DFT results

crystal	system	method	remark	lattice thermal conductivity κ_L (300 K, 1e17 defects/cm³) [W/m·K]	lattice thermal conductivity (LTC) with 1 × 10^18 defects/cm^3 at T = 300 K [W/m·K]	κ_L at 300 K with 1 × 10¹⁹ defects/cm³ [W/m·K]	lattice thermal conductivity (LTC) with 1 × 10^20 defects/cm^3 at T = 300 K [W/m·K]
beta-carborundum	Ca_Si, charge state -1, 1 unpaired electron, free-carrier scattering neglected	HSE06 (partly with r²SCAN force constants) + T-matrix and Boltzmann transport	the same calculation in r2SCAN missed its lab check on dopants that give free carriers; the defect's scattering is probably a little low; leaves out scattering by the defect's spin or reorientation; may not be converged in the phonon mesh; from a small supercell, whose images affect the defect strongly	538	511	402	223